DFT results

At the GGA-PBEsol level, Al3GaN4 in P-43m shows an average volume per atom of 11 Å3/atom.
At the MEAM (force field) level, Al3Co in Pm-3m shows an average volume per atom of 14 Å3/atom.
According to GGA-PBEsol, the (100) face of Cu2GaBSe4 in I-4 (13.3 Å film) (remark: doubtful: it includes the strain energy of another functional's geometry) has an E_surf of 1.0 J/m^2.
At the r²SCAN level, Zn4Se2STe in Pmm2 shows an average volume per atom of 23 Å3/atom.
According to GGA-PBE, the (001) face of ferrite (Fe) (5.7 Å film) has an average nearest-neighbor distance of 2.451 Å, a slab thickness between the outermost nuclei of 4.314 Å and a minimum interatomic distance of 2.451 Å.
At the GGA-PBEsol level, Al_Fe in ScTaFe2 in Fm-3m (1 in 16) shows a unit cell dimension a of 6.086 Å, a doped-site bond distance d_avg, averaged over the 8 nearest neighbours of 2.701 Å and a per-atom volume change ΔV/V_0 of 1.508 %.
According to GGA-PBEsol, a neutral S interstitial in NaYS2 in R-3m (28-atom cell, from the pure elements) has a defect formation enthalpy ΔH_f of 1.5 eV.
At the GGA-PBEsol level, Ga2ScInO6 in R3 shows an average volume per atom of 11 Å3/atom.